NaCuBi2O2S2 in P-4m2
functional: r2SCAN+D3(BJ)
cell volume per atom: 17 A^3/atom

cesium uranium oxide (Cs₂UO₄) in Cmmm, orthorhombic, +1% strain applied along the [100] axis
functional: PET-OMat-S (machine-learned potential)
cell volume per atom: 28 A^3/atom

CsIBr6 in P-1, started as P1
functional: HSE06
energy relative to the P1̄ phase: 0.00 meV atom⁻¹

TiIr2 in Fd-3m
functional: LDA
remark: doubtful: it includes the strain energy of another functional's geometry
energy relative to the Cmmm phase: 449.5 meV atom⁻¹